Calculated properties

Calculations on PtSnTiSe6 [Cm] with r²SCAN+D3(BJ) yield a volume per atom of 23.2 Å3/atom.

With MACE-MPA-0 (machine-learned potential), we obtain for RuCoMn2Y2Ge4 [C222] a bulk modulus K of 113 GPa.

Calculations on 1T-VS2 [P-3m1] (+2.25% shear strain between [11-20] and [0001]) with PBEsol+DMFT yield a theoretical band gap of 0.00 eV.

Calculations on ordered Ba2Zn2Si0.5Ge0.5Pb [Imm2] with r2SCAN yield a near-Fermi-level density of states (DOS, window half-width ≈ 0.4 eV) of 0.329 states/eV per atom, a frequency of the highest optical mode at Γ in the computed cell of 230.6 1/cm and a mixing enthalpy with respect to P-6m2 Ba2Zn2SiPb and P-6m2 Ba2Zn2GePb of -0.211 meV/atom.

With r²SCAN+rVV10, we obtain for TeSnO4 [P2_13] a volume per atom of 16.2 Å3/atom.

With PBEsol, we obtain for ZnK2SiTe4 [I-42m] a Debye temperature (elastic) of 171.1 K.

Calculations on SrNi2As2 [P-3m1] with AM05 yield a formation energy of -0.57 eV atom⁻¹.

Calculations on BiTlAg2Cl6 [R3] with SG4 (remark: doubtful: it includes the strain energy of another functional's geometry) yield a formation energy of -0.70 eV atom⁻¹.

Calculations on BaHBrCl [Pm] with PBEsol yield a lowest zone-center optical phonon frequency (negative if imaginary) of 45.37 1/cm, a ⟨ε_∞⟩ of 3.325 and a n_∞ (orientational average) of 1.823.

Calculations on La3ZnO [Pm-3m] (lattice fixed to that of MgLa3O) with SG4 (remark: without LO-TO splitting) yield a highest Γ-point phonon frequency of 344 1/cm.

With HISS, we obtain for TiMnRhPb [F-43m] (remark: doubtful) a theoretical band gap of 0.61 eV.

Calculations on In5AuSc [P4/mmm] with PET-OMAD-S (machine-learned potential) (remark: without LO-TO splitting) yield a highest Γ-point phonon frequency of 166 1/cm.

With PBEsol, we obtain for MgGeAsP [I212121] a volume per atom of 23.2 Å3/atom.

With PBEsol, we obtain for AuKCsAs [P2_1/m] (P = 2 GPa) a theoretical band gap of 0.77 eV.

With r²SCAN+D3(BJ)-ATM, we obtain for corundum diiridium trioxide a formation energy of -0.49 eV atom⁻¹.

With r2SCAN, we obtain for Cu3Au-type Ir3V (lattice fixed to that of TiIr3) a near-Fermi-level density of states (DOS, window half-width ≈ 0.2 eV) of 0.501 states/eV per atom, a mean carrier speed at the Fermi energy of 5.036 10⁵ m/s, an isotropically averaged Drude plasma energy of 5.413 eV and a product of resistivity and electron mean free path, averaged over directions of 11.10 10⁻¹⁶ Ω m².

Calculations on NbLu6O12 [R-3] with r2SCAN yield a volume per atom of 12.7 Å3/atom.

With r2SCAN, we obtain for AlLuY2O6 [R-3] (+1% (10-10) biaxial strain) a c of 13.46 Å, a crystal density of 6.443 g/cm³, an average distance from each atom to its closest neighbor of 2.017 Å, a shortest Lu nearest-neighbour distance of 2.189 Å, a distance from Lu to its farthest first-shell neighbor of 2.205 Å and a relative change in the (10-10) interplanar spacing of -0.537 %.

Calculations on ordered CuZn0.5Cd0.5VO4 [C2/m] with r²SCAN+D3(BJ) yield a m_e* of 5.82 m_0.

As measured, Bi2SrO6 (P-31m) has a band gap of 1.93 eV (PbSb2O6 type). Calculations on Bi2SrO6 [P-31m] with PBE0 yield a theoretical band gap of 3.48 eV.

Calculations on KRbAg2O4 [Amm2] (at 2.5 GPa) with r2SCAN yield a unit-cell edge length a of 5.919 Å, a lattice constant b of 3.876 Å, a c of 12.44 Å, a crystal density of 4.703 g/cm³, an average distance from each atom to its closest neighbor of 2.163 Å and a shortest O nearest-neighbour distance of 1.987 Å.

With PBEsol, we obtain for Zn2Pd4YCa [P-6m2] a bulk modulus K of 89 GPa.

With PBEsol, we obtain for Al3Cu4 [Immm] a bulk modulus K of 133 GPa.

With HSE06, we obtain for ordered GaSb0.25As0.75 [P-43m] a volume per atom of 24.3 Å3/atom.